DFT results

When interstitial Si in rock-salt lead(II) selenide [Fm-3m, No. 225] (in the growth that favours it most, with chemical potentials relative to the elements of 0 eV for Si) is calculated with r2SCAN+rVV10 with HSE06 band edges (remark: a lower state may be missing; not checked against measurements), the energy of formation for net charge +4 with the electron chemical potential at the VBM is 0.44 eV, the energy of formation for net charge +2 with the electron chemical potential at the VBM is 1.29 eV and the midgap formation energy is 1.88 eV.